Computed values

r2SCAN predicts that an O atom (bonded to 1 In, 1 Ga and 1 Zn; to 2 In, 1 Ga and 1 Zn without the defect; 3.00 Å from the defect) at an O vacancy (charge +2; the missing O was bonded to 3 In and 1 Ga; nearest metals In at 2.2 Å, Ga at 2.2 Å, In at 2.4 Å, In at 2.9 Å and Zn at 3.5 Å) in InGaZnO₄ with an amorphous structure (remark: not checked against measurements; a learned potential made the glass; without the cell's charged background, about 0.2 eV higher per unit of positive charge; with the core hole its sign may differ) has an initial-state O 1s binding-energy shift (relative to its element's mean in the defect-free film) of 0.28 eV and an initial-state O 1s binding-energy shift (relative to the same atom without the defect) of -0.02 eV.
PBE0-D3(BJ)//ωB97X-D3(BJ) predicts that the gas-phase dissociation W(OMe)4 → W(OMe)3 + OCH3 (remark: not checked against measurements) has a bond dissociation energy at 0 K of 3.99 eV.
ωB97M-V/C-PCM//B3LYP-D4 predicts that the conversion of Si(NH₂)₃(NHSi(OH)₃) and H₂O into Si(OH)(NH₂)₃ and Si(OH)₃(NH₂) in water (1 M in pure H2O, no dissociation, no explicit solvent waters) (remark: checked against only a few measurements) has a Gibbs energy of reaction at 25 °C of -43.8 kJ/mol.
PBE0-D3(BJ)/SMD//B3LYP-D4 with no outer waters predicts that the aqueous conversion of [NbO(OH)4(H2O)]⁻ (distorted octahedral, singlet) to [NbO(OH)4]⁻ (square pyramidal, singlet) (water in the balanced reaction taken as liquid) (remark: not checked against measurements) has a standard Gibbs energy change at 25 °C of -9.1 kJ/mol.
r²SCAN with HSE06 band edges gives Er on Ti's site in rutile TiO2 (space group P42/mnm) (remark: this method missed its lab check) a highest stable charge of 1 e and a lowest stable charge of -1 e.
r2SCAN gives a Ga vacancy close to the interface between an amorphous HfO₂ layer and the amorphous InGa₃Zn₂O₈ beneath it (d_int = 3.0 Å (in a-InGa₃Zn₂O₈, from interface #1)) (remark: one site in one model; shallow levels aren't counted; the defect moves or rebonds away from this site; includes a wider rearrangement of the stack) a stable charge with the Fermi level at the VBM of amorphous InGa3Zn2O8 of 2 e and a stable charge with the Fermi level at the CBM of amorphous InGa3Zn2O8 of -3 e.
r²SCAN+rVV10 on rev-vdW-DF2 geometries predicts that an ordered monolayer of the carboxylic acid C12H22O2 (R-COOH → RCOO* + ½ H2, R = undec-10-enyl) on (111) face of bare copper (5.21 molecules/nm², 2 per cell) (remark: not checked against measurements) has a reaction energy per molecule (from the uncoated surface and the gas, negative if favourable) of -1.66 eV and a work function of the uncoated surface of 4.95 eV.
RPBE ΔSCF on r²SCAN+rVV10 geometries gives an F atom (bonded to Ir of the surface; one of 2 alike) of reacted SF4 (split into F2OS (with O from the slab, on Ir) and 2 × F (on Ir)) on (2×2) phase of fcc-site O on Ir(111) at 1/4 ML coverage (coverage = 0.98/nm2) (remark: not checked against measurements; other products may be lower) a core-level F 1s binding-energy shift (relative to F bonded to S in gaseous SF4, the mean over its unlike such atoms, after adding the adsorbate-free surface's work function) of -6.29 eV.
r²SCAN+rVV10 gives an O atom (bonded to C, and to 2 Mo of the surface) of intact adsorbed benzaldehyde on Mo(110)-(2×1) with 0.5 ML of O in threefold hollow sites (coverage = 0.89/nm2) a bond length O-C of 1.41 Å, a shortest bond length O-Mo (to the surface) of 2.10 Å, a longest bond length O-Mo (to the surface) of 2.18 Å and a height above the adsorbate-free surface's top heavy atom of 0.6 Å.
r²SCAN with a full core hole gives an O atom (neighbours Ga at 1.86 Å (which has 4 O), Zn at 1.99 Å (4 O), In at 2.24 Å (5 O)) in In-Ga-Zn oxide (amorphous, 1:2:1 metal atomic ratio) (pristine, quenched model 3, 1 eV broadening, energies calibrated against the measured ZnO peak) (remark: such values missed their lab check; a learned potential made the glass) an onset of the O K-edge absorption (where the cross-section reaches 0.25 Mb) of 531.97 eV, a centroid of the O K-edge absorption (over 528 to 548 eV) of 538.06 eV, a peak energy of the O K-edge absorption (1st of 3 peaks) of 534.3 eV, a peak energy of the O K-edge absorption (2nd of 3 peaks) of 538.1 eV and a peak energy of the O K-edge absorption (3rd of 3 peaks) of 545.6 eV.
PBEsol on rescaled r²SCAN geometries predicts that a neutral silicon-site vacancy in hexagonal Ti₅Si₃ (space group #193) (with pure silicon as the reservoir for the removed atom) (remark: not checked against measurements) has a formation energy of 4.18 eV.
rev-vdW-DF2 predicts that diffusion of the Co vacancy along the coincidence interface of Si-terminated CoSi2(111) with two sheets of graphene (3:7 surface unit cell match, twist angle 10.9°, graphene strain 0.1% and 0.1%) (remark: the same calculation in r2SCAN missed its lab check; an idealized interface) has a segregation energy from the same defect in bulk CoSi2 (negative if bound) of -0.29 eV.
rev-vdW-DF2 predicts that the band of the Si-H stretch of SiH bonded to two Si (one mode per cell) at the reacting site after the step H* + H* → H2(g) (with both atoms from the first of two neighbouring top atoms that aren't dimerised (SiH-H and SiH-H); each site atom also has an outer H) on H/Si(001)-(2×1) (in-plane cell area of 2.4 nm²) (remark: the product may have lower forms) has a harmonic wavenumber of 2088 cm-1.
B2GP-PLYP-D3(BJ)//ωB97X-D3(BJ) predicts that gaseous NI⁻ (quartet, in loosely held pieces, anion of: nitrogen monoiodide) has an electronic energy of the doublet relative to the quartet of 0.37 eV.
PBE0-D3(BJ)/SMD//B3LYP-D4 gives the breaking of the Si-O bond in a cluster model of SiO₂, Si(OH)F₂-OSiH₃, on reaction with F⁻ in the aqueous phase (no further explicit waters, etchant at 1 mol/L, associative path) (remark: this method missed its lab check; with so few waters the separated reactants lie too high, so the etchant seems too reactive) a Gibbs energy barrier at 25 °C (largest rise from the reactants or any minimum reached first) of 88.0 kJ/mol and a log10 of the Eyring rate per bond in s⁻¹ (25 °C, 1 mol/L of etchant) of -2.6.
RPBE gives Cu-doped Σ5 (310)[001] symmetric tilt grain boundary in fcc Al (with 0.99 solute atoms per square nanometre) (remark: the same calculation in r2SCAN missed its lab check) a segregation energy from its most stable site in bulk Al (negative if bound) (most stable site) of -0.35 eV.